First-principles data

| Crystal | Space group | Theory | Result |
|---|---|---|---|
| MgCu4Sn-type YMgNi4 | - | DFT (r2SCAN) | Y magnetic moment -0.04 μ_B; Ni magnetic moment 0.16 μ_B |
| Co13Ir2 | P-1 | DFT (r2SCAN) | Ir magnetic moment 0.78 μ_B |